DFT results

We ran DFT (PBEsol) on NiAs-type ScTe and found that its density of states N(E) averaged over approximately E_F ± 0.2 eV is 0.769 states/eV per atom and its ⟨v_F⟩ is 3.462 10⁵ m/s.
When hexagonal Ni₂AsSb (112̄0) in P6̄m2, hexagonal (9.4 Å film) is calculated with DFT (PBEsol), the density of states N(E) averaged over approximately E_F ± 0.2 eV is 0.637 states/eV per atom.
When bcc Fe is calculated with DFT (r2SCAN), the density of states N(E) averaged over approximately E_F ± 0.2 eV is 0.735 states/eV per atom, the ⟨v_F⟩ is 4.418 10⁵ m/s, the spin polarization near E_F is -67.22 % and the largest on-site spin moment is 2.666 μ_B. Experiment gives it an ordered moment of 2.18 μB (for Fe, net of 3d and 4s parts, neutron diffraction).
When WGeSi in Cmcm is calculated with PW91, the density of states N(E) averaged over approximately E_F ± 0.2 eV is 0.178 states/eV per atom.
When a 2D sheet of tetragonal NiSe in P4/nmm, tetragonal (2 layers) is calculated with optB86b-vdW, the density of states N(E) averaged over approximately E_F ± 0.2 eV is 1.206 states/eV per atom.
When cubic NiMg (110) in Pm3̄m, cubic (6.4 Å film) is calculated with DFT (PBEsol), the density of states N(E) averaged over approximately E_F ± 0.2 eV is 0.519 states/eV per atom.
When cubic CuGaAl (110) in F4̄3m, cubic (8.1 Å film) is calculated with PBE+D4 (remark: doubtful), the density of states N(E) averaged over approximately E_F ± 0.2 eV is 0.466 states/eV per atom.
When WC-type NbN (112̄0) in P6̄m2, hexagonal (8.9 Å film) is calculated with DFT (PBEsol), the density of states N(E) averaged over approximately E_F ± 0.2 eV is 0.558 states/eV per atom.
When tetragonal HfTi₃ (110) in P4/mmm, tetragonal (4.2 Å film) is calculated with r2SCAN+SOC, the density of states N(E) averaged over approximately E_F ± 0.2 eV is 1.250 states/eV per atom.
We ran DFT (PBE) on the (0001) surface of Lu in P63/mmc (10.9 Å film) and found that its density of states N(E) averaged over approximately E_F ± 0.2 eV is 2.342 states/eV per atom.
When rhombohedral ZrTaC₂ (101̄0) in R3̄m, rhombohedral (5.6 Å film) is calculated with DFT (PBEsol), the density of states N(E) averaged over approximately E_F ± 0.2 eV is 0.552 states/eV per atom.
We ran DFT (PBEsol) on orthorhombic TiAl₂N₃ (010) in Pmmn, orthorhombic (4.1 Å film) and found that its density of states N(E) averaged over approximately E_F ± 0.2 eV is 0.264 states/eV per atom.
We ran DFT (r2SCAN) on D019 Ti₃In (0001) in P6₃/mmc, hexagonal (7.1 Å film) and found that its density of states N(E) averaged over approximately E_F ± 0.2 eV is 2.029 states/eV per atom.
When a (111) thin film of Rh (about 11 Å thick, with Au for the outermost Rh) is calculated with PW91, the density of states N(E) averaged over approximately E_F ± 0.2 eV is 1.139 states/eV per atom.
We ran DFT (PBEsol) on orthorhombic NiAuSn₈ (010) in C222, orthorhombic (17.1 Å film) and found that its density of states N(E) averaged over approximately E_F ± 0.2 eV is 0.429 states/eV per atom.
When the (11-20) surface of LaTiAl4 in P6/mmm (4.5 Å film) is calculated with DFT (r2SCAN) (remark: doubtful), the density of states N(E) averaged over approximately E_F ± 0.2 eV is 0.675 states/eV per atom.
We ran DFT (PBE) on a (100) thin film of IrRh₅ (about 13 Å thick ({111} on the underlying cubic axes), with Co for the outermost Rh) and found that its density of states N(E) averaged over approximately E_F ± 0.2 eV is 1.362 states/eV per atom, its spin polarization near E_F is -15.06 % and its largest on-site spin moment is 1.972 μ_B.
When TaW in P2/m is calculated with DFT (r2SCAN), the density of states N(E) averaged over approximately E_F ± 0.2 eV is 0.730 states/eV per atom.
When cubic NbC (110) in F4̄3m, cubic (6.8 Å film) is calculated with DFT (r2SCAN), the density of states N(E) averaged over approximately E_F ± 0.2 eV is 0.227 states/eV per atom.
We ran DFT (LDA) on a (100) thin film of TiSi₂ (about 7 Å thick) and found that its density of states N(E) averaged over approximately E_F ± 0.2 eV is 0.649 states/eV per atom.
We ran DFT (LDA) on the (111) surface of Co in Fm-3m (6.0 Å film) and found that its density of states N(E) averaged over approximately E_F ± 0.2 eV is 1.348 states/eV per atom, its spin polarization near E_F is -75.91 % and its largest on-site spin moment is 1.654 μ_B.
When γ-TiCu in P4/nmm is calculated with DFT (r2SCAN), the density of states N(E) averaged over approximately E_F ± 0.2 eV is 0.576 states/eV per atom and the ⟨v_F⟩ is 3.741 10⁵ m/s.
We ran DFT (PBEsol) on cubic LuIn₃ (111) in Pm3̄m, cubic (5.2 Å film) (remark: doubtful) and found that its density of states N(E) averaged over approximately E_F ± 0.2 eV is 0.800 states/eV per atom.
We ran DFT (PBEsol) on tetragonal CoNiSi₄ in P4/mmm, tetragonal and found that its density of states N(E) averaged over approximately E_F ± 0.2 eV is 0.196 states/eV per atom.